free pair of neutral copper and ruthenium atoms, lowest state found, E(AB) − E(A) − E(B) / scalar-relativistic PBE0 (remark: not checked against measurements) / interaction potential at an internuclear distance of 0.7 Å: 567.2 eV / interaction potential at an internuclear distance of 0.8 Å: 327.3 eV / interaction potential at an internuclear distance of 0.9 Å: 197.4 eV / interaction potential at an internuclear distance of 1 Å: 121.7 eV / interaction potential at an internuclear distance of 1.1 Å: 75.48 eV / interaction potential at an internuclear distance of 1.2 Å: 46.81 eV